Simulation summary

Formula  Symmetry  System  Method  Remark  Result
SiO2/4H-SiC(11-20) structure after nitridation  -  C atom (bonded to 4 Si at 1.87 to 1.90 Å; 2.2 Å into the 4H-SiC from the interface) in a stack  PBEsol ΔSCF on HSE06 geometries  atoms' shifts narrowly missed their lab check; one small model of the interface  core-level C 1s binding-energy shift (relative to the mean line inside the 4H-SiC) 0.15 eV; initial-state part of the C 1s shift (relative to the mean line inside the 4H-SiC) 0.02 eV; final-state (screening) part of the C 1s shift (relative to the mean line inside the 4H-SiC) 0.13 eV
layered hexagonal (held flat) Al0.75Sc0.25N with Y on 16.7% of the cation sites  -  clamped to the wurtzite phase's (0001) plane at -1% biaxial strain, one quasi-random Al28Sc12Y8N48 cell  HSE06 on r2SCAN+rVV10 geometries  not checked against measurements  highest filled level relative to the wurtzite film's (aligned at the anions) 1.11 eV; lowest empty level relative to the wurtzite film's (aligned at the anions) -0.75 eV
a free-standing (111) film of 8 cation layers cut from polar orthorhombic (Pca21) Hf0.5Zr0.5O2  -  polar axis c, Hf and Zr in alternate planes, with 4 × (O replaced by 2 F) on each face per 45 Å² cell  PBEsol on r2SCAN+rVV10 geometries  not checked against measurements; includes the effect of the field from its faces' net charge  excess energy per surface area (mean of both faces, relative to the crystal and free HF and H2O at 0 K) -0.662 J/m²; energy relative to the bulk monoclinic (P21/c) phase and free HF and H2O at 0 K -61.9 meV per cation; energy change from the bare film (per O replaced by 2 F, taking up HF and giving off H2O, negative if favorable) -1.488 eV
Ta3Al2C  P4132  r2SCAN structure  HSE06 + Boltzmann transport with a constant relaxation time  the same calculation in r2SCAN missed its lab check on Hall coefficients for a constant mean free path  ordinary weak-field Hall coefficient at 295 K (negative if electron-like) -8.68 ×10⁻¹⁰ m³/C